At the optB88-vdW level, monoclinic GeLiNaSe4Zn (Pc, monoclinic) (remark: doubtful: it includes the strain energy of another functional's geometry) shows a mixing enthalpy with respect to Pc Li2ZnGeSe4 and Pc Na2ZnGeSe4 of 23.48 meV per atom.